Simulation summary

According to r2SCAN, ordered In0.6Al0.4P0.2Sb0.8 (R3m) has a theoretical energy gap between occupied and unoccupied states of 0.000 eV. According to optB86b-vdW, a neutral Pb vacancy (site 3 of 3) in Pb5HgTe6 (C2/m) (36-atom cell) has a theoretical energy gap between occupied and unoccupied states of 0.000 eV.